DFT results

With PW91+U, we obtain for Bi4Pt4GdLa3 (P-43m) (remark: doubtful: it includes the strain energy of another functional's geometry) a mixing energy relative to GdPtBi and LaPtBi in the F-43m structure of 3.490 meV per atom.